## Mo8Nb12Sc2Pd7Se8S32 (space group R3m, #160), (0001) slab
BEEF-vdW, on RPBE's structures results
O adsorption energy (BEEF-vdW): 1.76 eV

## YAg6F12 (space group R-3)
r2SCAN results
ρ: 5.52 g/cm3
decomposition energy ΔEd (compound minus competing phases): 48 meV per atom
atomisation energy per atom: 3.58 eV/atom
DOS at EF: 0.28 per eV per atom

## Ba6RuTe2 (space group Fm-3m)
r²SCAN+rVV10 results
computed VBM–CBM gap: 0.00 eV

## CdAg2GeS4 (space group Pc, #7), (1 0 1) slab
r²SCAN+rVV10 results
surface energy: 0.54 J m⁻²

## lutetium aluminum garnet (Al5Lu3O12), neutral O vacancy (VO)
r2SCAN results
net magnetic moment of the vacancy supercell relative to the pristine supercell: 0.00 μ_B

## IrAl5Ga2O12 (space group P-1, #2)
HSE06 results
heat of formation: -2.51 eV/atom

## ZnGeN2 (space group Pca2_1, #29)
HSE06 results
computed smallest valence-to-conduction band separation at the same k-point: 3.14 eV
computed E_gap with SO coupling: 3.14 eV
observed: ZnGeN2 (Pna21): band gap = 3.4 eV (photoluminescence), band gap = 3.4 eV (vapor-liquid-solid grown, photoluminescence)

## AlCdAsTe (space group Pmn2_1, #31)
r2SCAN results
magnetic moment: 0.00 μB/atom

## Sc5As2 (space group Cmcm, #63)
r2SCAN results
G: 56 GPa
E: 136 GPa

## CuMgLa (space group P-62m, #189), (20-21) slab
r2SCAN results
surface energy: 0.95 J m⁻²

## wurtzite InN (space group P63mc)
r²SCAN+rVV10 results
decomposition energy ΔEd (compound minus competing phases): -126 meV per atom

## Nb26Ti2AlS48 (space group P-31m, #162)
r2SCAN results
remark: the magnetic order is undecided
magnetic moment: 0.02 μB/atom

## ZnNa2SiO4 (space group Pc, #7)
HSE06 results
computed VBM–CBM gap: 5.16 eV

## Y7TiGeW7O32 (space group P1)
r²SCAN+U results
ρ: 7.03 g/cm3
decomposition energy ΔEd (compound minus competing phases): 87 meV per atom

## Ti3Y2Cs2O10 (space group P2_1/c, #14)
r²SCAN+U+rVV10 results
heat of formation: -3.31 eV/atom

## VBO4 (space group I-4, #82)
G₀W₀@r²SCAN results
minimum over k of Ec(k) − Ev(k) in r2SCAN-based G0W0: 5.30 eV
minimum direct gap minus fundamental gap from G0W0 on top of r2SCAN: 0.00 eV

## Ga2Pd4RhGe (space group Pbam, #55)
r²SCAN+rVV10 results
computed VBM–CBM gap: 0.00 eV

## IrSb2 (space group P2_1/c, #14)
r²SCAN+rVV10 results
volume per atom: 22.1 Å³/atom

## V11SrAs8O35 (space group P4, #75)
r²SCAN+U results
remark: the magnetic order is undecided
magnetic moment: 0.05 μB/atom

## MgMo3C3 (space group Pm-3m)
r2SCAN results
G: 176 GPa
E: 436 GPa

## Cu2Ti4O (space group Fd-3m, #227), (1 0 0) slab
r2SCAN results
surface energy: 2.20 J m⁻²

## (CO2)(SO2F2) (space group P42cm), (102) surface
r²SCAN+rVV10 results
surface energy: 0.10 J m⁻²

## La2Ta2O7Cl2 (space group C2/m), face: (0 1 0)
r2SCAN results
area fraction of {010} facets in the Wulff shape: 0.0 %

## Tl2Pd5Y (space group I4/mmm, #139), face: (0 0 1)
a learned potential, on slabs that it relaxed and DFT didn't results
area-weighted surface energy of the Wulff shape (MLIP-relaxed slabs, no DFT relaxation): 1.35 J m⁻²
percentage area of the dominant form in the equilibrium habit, from slabs optimised with a machine-learned interatomic potential and not DFT: 25 %
flatness of the Wulff construction from slabs optimized with a machine-learned interatomic potential and not with DFT: 1.08
elongation of the Wulff construction from slabs optimized with a machine learning interatomic potential but not with DFT: 1
sphericity of the equilibrium crystal shape from slabs relaxed with a machine-learning potential rather than DFT: 0.97
area fraction of {001} facets in the Wulff shape (MLIP-relaxed slabs, no DFT relaxation): 14 %

## CuS (space group R-3m, #166), non-spin-polarized
r2SCAN results
computed VBM–CBM gap: 0.00 eV

## ZnScGaTiO6 (space group P21/m)
r2SCAN results
ρ: 4.63 g/cm3
atomisation energy per atom: 5.75 eV/atom

## NbW2B (space group Pmmn)
r2SCAN results
K0: 300 GPa

## W8Ta4KN16 (space group P-3m1, #164)
r2SCAN results
ρ: 11.03 g/cm3
decomposition energy ΔEd (compound minus competing phases): 343 meV per atom
atomisation energy per atom: 6.43 eV/atom
DOS at EF: 0.33 per eV per atom

## Sb2O3 (space group Pnma, #62)
HSE06+D3 results
heat of formation: -1.27 eV/atom
observed: Sb2O3 (phase not stated): formation enthalpy = -164.9 kcal/mol (298 K)

## Zr2Sc5Pb2N6 (space group P6_3/mmc, #194), compare: mixture
LDA results
V_LDA: 13.63 Å³/atom
E_form calculated within the LDA: -1.833 eV/atom

## HgZn11Ga4S16Cl4 (space group P-4)
HSE06 results
computed smallest valence-to-conduction band separation at the same k-point: 2.74 eV
computed E_gap with SO coupling: 2.73 eV

## SnPbSe2 (space group Cm, #8)
vdW-DF3-opt2 results
computed VBM–CBM gap: 0.52 eV